DFT results

We ran DFT (r2SCAN) on MgPtCuIn (space group F-43m) and found that its R at λ = 450 nm is 52 %, its R at λ = 550 nm is 38 %, its R at λ = 633 nm is 67 % and its R at λ = 650 nm is 72 %. When TaNbMo6 (space group Amm2, no. 38) is calculated with DFT (r2SCAN), the modulus of the niobium nuclear quadrupole coupling e²Qq/h is 9.55 MHz and the Nb NQR frequency ν_NQR (highest line) is 1.57 MHz. We ran DFT (r2SCAN) on Y5Si2Bi (space group I4/mcm, no. 140) and found that its saturation magnetic polarisation Js is 0.10 T and its spin polarization at EF is 59 %. We ran DFT (r2SCAN) on MgHfZr2N (space group P4/mmm, no. 123) and found that its minimum Hf–N interatomic distance is 2.20 Å, its minimum Zr–N interatomic distance is 2.28 Å and its minimum Mg–Zr interatomic distance is 3.16 Å. When Ba4AmO5 (space group I4, no. 79) is calculated with hybrid DFT (HSE06), the calculated direct band gap is 0.39 eV. We ran DFT (r2SCAN) on BaLaNi4Si2 (space group P-6m2) and found that its minimum Ni–Si interatomic distance is 2.36 Å, its minimum La–Ni interatomic distance is 2.87 Å and its minimum Ba–Ni interatomic distance is 3.19 Å. When K2FeCl4 (space group P21, no. 4) is calculated with r2SCAN+U+rVV10, the mean atomic volume is 28.2 Å3/atom. When PdTi4S8 (space group F-43m) is calculated with DFT (r2SCAN), the optical absorption per unit volume of a small spherical particle in water between 400 and 700 nm is 18 μm²/μm³ and the optical absorption per unit volume of a small spherical particle in water between 700 and 1350 nm is 6.4 μm²/μm³.